bare hexagonal La2O3(0001), ordered monolayer of the phosphonic acid C8H19O3P (R-PO(OH)2 → RPO3H* + H*, R = octyl, H* on a surface anion), 3.74 molecules per nm², 2 per cell | optB88-vdW on rev-vdW-DF2 geometries (remark: this kind of calculation missed its lab check; such changes were mostly too negative; protons moved, so the layer isn't quite the equation's product; includes a rearrangement of the surface) | work function shift relative to the uncoated surface, from the vacuum potential step in the absence of band bending: -0.80 eV
(0001) face of wurtzite-structure ZnO after hydroxylation, carrying 5.6 OH bridges per nm², surface O atom (bonded to 2 Zn, and to Al of the adsorbate; 0.2 Å above the adsorbate-free surface's top heavy atom) beside the adsorbed product of the step O-H* + AlMe2(OiPr) → O-AlMe(OiPr)* + CH4, at a coverage of 0.92/nm² | r2SCAN ΔSCF on r2SCAN+rVV10 geometries (remark: its lab check passed, but had no case like this; the slab has an unscreened polarization field; the product may have lower forms) | final-state (screening) contribution to the O 1s binding energy shift from the substrate line: 0.39 eV
the reaction 7 Al(CH3CH(CH2)CH3)3(g) + RuF5(g) → RuAl2(s) + 5 Al(CH3CH(CH2)CH3)2F(g) + 11 CH3C(CH2)CH3(g) + 11/2 H2(g) | optB88-vdW//rev-vdW-DF2 (remark: this method missed its lab check, putting depositions too far uphill) | electronic energy of reaction: -5.51 eV | Gibbs free energy of reaction at 200 °C and 1 bar partial pressure of each gas: -16.75 eV | Gibbs free energy of reaction at 300 °C and 1 bar partial pressure of each gas: -18.77 eV | Gibbs free energy of reaction at 400 °C and 1 bar partial pressure of each gas: -20.79 eV
gas-phase reaction SiH₂(CH₃)(N(CH₃)₂) + H₂ → SiH₃N(CH₃)₂ + CH₄ | CCSD(T)//ωB97X-D3(BJ) | enthalpy change from reactants to products at 298 K: -11.3 kJ mol⁻¹
Al(CH₃)₃(ads) → Al(CH₃)₂(ads) + CH₃(ads) on O-covered Mo(110), initial O coverage 6.2 atoms nm⁻², cell cross-section 1.12 nm^2 | harmonic transition-state theory on r2SCAN+rVV10//rev-vdW-DF2 (remark: the same calculation in rev-vdW-DF2 missed its lab check on clean surfaces' barriers; an adsorbed state may be short-lived; may be too fast, as any rise to the separated fragments isn't counted) | 200 °C forward rate constant, log10(k/s⁻¹): 12.3 | 300 °C forward rate constant, log10(k/s⁻¹): 12.4 | 400 °C forward rate constant, log10(k/s⁻¹): 12.5
aminated monoclinic HfO₂(001), with 3.8 bridging NH₂ and 3.8 bridging OH per nm², etch step *Hf + *OH + HF(g) + H2O(g) → *Hf-F + H2O(g) + H2O(g) (HF turning OH into H2O, with H2O as the proton's relay), 1.06 nm^2 surface supercell | RPBE//r2SCAN+rVV10 (remark: not checked against measurements; a barrierless path may exist; a higher saddle may lie on the way; other bonds change too; the path doesn't form the gaseous product; the surface is metastable, as it has a lower form) | overall energy barrier, desorption included (largest energy rise from any state to any later state): 0.40 eV
α-cristobalite SiO2(101) with 4.9 single silanols per nm², band of the antisymmetric Ti-Cl stretch of Cl bonded to Ti (mixed with the bend of OH bonded to Hf and Ti; skeletal bend at Ti bonded to three Cl and two O; the lower in wavenumber of 2 such; one mode per cell) at the reacting site after the step Hf-O-H* + TiCl4 → Hf-O-TiCl3* + HCl (earlier: HfCl4 binds at O-H and loses Cl as HCl, then H2O replaces the grafted group's Cl with OH, releasing HCl (three times)), 1.6 nm² cell | rev-vdW-DF2 (remark: such values missed their lab check in r2SCAN+rVV10; the product may have lower forms) | harmonic normal-mode frequency: 439 1/cm
amorphous indium-gallium oxide (2:1 In:Ga), O atom (bonded to 1 In and 2 Ga; to 2 In and 2 Ga without the defect; 2.75 Å from the defect) at interstitial H (charge +1; as a hydroxyl; nearest metals In at 2.4 Å, In at 2.4 Å, In at 3.0 Å, Ga at 3.1 Å and Ga at 3.1 Å) | DFT-r2SCAN (remark: such values missed their lab check; a learned potential made the glass) | ¹⁷O QCC (C_Q): 4.73 MHz | quadrupolar asymmetry: 0.48
amorphous HfO₂ film on amorphous SiO₂, Hf atom (bonded to 5 O at 1.95 to 2.12 Å; 4.5 Å from the defect's centre; 1.3 Å into the amorphous HfO2 from the interface) at an O vacancy with added H (charge +3; 0.9 Å into the amorphous HfO2 from the interface) in a stack | r2SCAN ΔSCF on HSE06 geometries (remark: atoms' shifts narrowly missed their lab check; one small model of the interface; includes a wider rearrangement of the stack; atoms move off their sites; the passivant doesn't stay bonded at the defect; the frozen core made Hf's shifts 21% too large in test molecules) | Hf 4f CLS vs. mean BE inside defect-free a-HfO₂: 0.96 eV
Co(0001) (clean surface), C atom (in CH3; bonded to 3 H, and to 3 Co of the surface) of the adsorbed product of the step AlMe3 → AlMe2* + Me*, at a coverage of 1.19/nm² | PBEsol ΔSCF on r2SCAN+rVV10 geometries (remark: its lab check passed, but had no case like this; the product may have lower forms) | C 1s core-level binding energy relative to EF (calibrated against one experimental peak): 283.91 eV
wurtzite GaN [P63mc], Cr on Ga's site, charge -1, spin 2, about C3v symmetry, nucleus: Ga with 4 N at 1.91 to 1.96 Å, 3.19 Å from the atom with the most spin, mean of 3 alike | DFT-HSE06 | e²qQ/h for ⁶⁹Ga: -9.16 MHz | η_EFG: 0.15 | net unpaired spin inside the atomic Voronoi polyhedron: 0.004 electrons | s-orbital spin population in the atom's PAW sphere: 0.001 electrons | integrated p spin density inside the atomic PAW sphere: 0.001 electrons | Nd↑ − Nd↓ in the atom's PAW sphere: 0.001 electrons
a-InGaZnO₄ (low density, 5.24 g/cc), O atom (bonded to 2 In and 1 Zn; 3.53 Å from the defect) at an O vacancy with one H 2.6 Å away (charge -1; as H on metal; the missing O was bonded to 2 In and 2 Zn; the metals nearest to the vacant site are In at 1.6 Å, In at 2.0 Å, Zn at 2.2 Å, Zn at 2.3 Å and Ga at 3.4 Å) | DFT-r2SCAN (remark: not checked against measurements; a learned potential made the glass; metals trap two of the electrons, and in HSE06 such forms are almost never as stable as charge +1; without the cell's charged background, about 0.2 eV higher per unit of positive charge; with the core hole its sign may differ) | initial-state contribution to the O 1s binding energy shift from the average over O atoms in the defect-free film: -0.47 eV | change in the atom's initial-state O 1s binding energy on introducing the defect: 0.03 eV